[HSE06] bixbyite indium sesquioxide, (Zn_In–F_i) defect complex, charge -1, spin 1/2, on the In site with 6 O at a mean 2.18 Å, about C1 symmetry, nucleus: F with 2 In at 2.13 to 2.15 Å and 1 O at 2.34 Å, part of the defect, 2.34 Å from the atom with the most spin (remark: in a test radical the isotropic part was over 25% off the all-electron value): principal ¹⁹F hyperfine value (smallest in size) = 10.9 MHz, principal ¹⁹F hyperfine value (middle in size) = 11.5 MHz, principal ¹⁹F hyperfine value (largest in size) = 320 MHz, core-polarization part of the isotropic ¹⁹F hyperfine coupling = -69.6 MHz
[HSE06] rock-salt magnesia, (B_Mg–F_O) defect complex, charge +1, spin 1/2, about Cs symmetry, nucleus: F with 5 Mg at 2.00 to 2.20 Å, part of the defect, 2.75 Å from the atom with the most spin (remark: in a test radical the isotropic part was over 25% off the all-electron value): principal ¹⁹F hyperfine value (smallest in size) = 349 MHz, principal ¹⁹F hyperfine value (middle in size) = 349 MHz, principal ¹⁹F hyperfine value (largest in size) = 435 MHz, core-polarization part of the isotropic ¹⁹F hyperfine coupling = -10.7 MHz
[HSE06] 4H-silicon carbide [P6_3mc], (Mg_Si–F_i) defect complex, 4H polytype, charge +1, spin 1, on the quasi-cubic site of Si, about Cs symmetry, nucleus: F with 1 C at 1.45 Å and 1 Mg at 1.78 Å, part of the defect, 2.53 Å from the atom with the most spin (remark: in a test radical the isotropic part was over 25% off the all-electron value): principal ¹⁹F hyperfine value (smallest in size) = 10.6 MHz, principal ¹⁹F hyperfine value (middle in size) = 31.1 MHz, principal ¹⁹F hyperfine value (largest in size) = 80.3 MHz, core-polarization part of the isotropic ¹⁹F hyperfine coupling = -21.8 MHz
[HSE06] zircon-type hafnium orthosilicate, (F_O–H_i) defect complex, charge -1, spin 1/2, about C1 symmetry, nucleus: F with 1 Si at 1.98 Å, 1 H at 2.03 Å and 2 Hf at 2.25 to 2.26 Å, part of the defect, 2.26 Å from the atom with the most spin (remark: this charge is never the stable one; in a test radical the isotropic part was over 25% off the all-electron value): principal ¹⁹F hyperfine value (smallest in size) = -10.6 MHz, principal ¹⁹F hyperfine value (middle in size) = -19.9 MHz, principal ¹⁹F hyperfine value (largest in size) = 40.7 MHz, core-polarization part of the isotropic ¹⁹F hyperfine coupling = -4.91 MHz